1. CuInP2S6-type monolayer of CuBiP2S6 in its polar form, the polar form is taken with its dipole pointing up, doped by two symmetric gates, carriers at 300 K, atoms held fixed: r²SCAN+rVV10 (remark: not checked against measurements; rough if the carriers fill a light pocket) E<sub>F</sub> relative to the VBM (p<sub>s</sub> = 10×10¹³ cm⁻²) -20 meV, E<sub>F</sub> relative to the VBM (p<sub>s</sub> = 3×10¹³ cm⁻²) 28 meV, E<sub>F</sub> relative to the VBM (p<sub>s</sub> = 1×10¹³ cm⁻²) 60 meV, Fermi level position with respect to the CBM for 1×10¹³ electrons/cm² 3 meV, Fermi level position with respect to the CBM for 3×10¹³ electrons/cm² 54 meV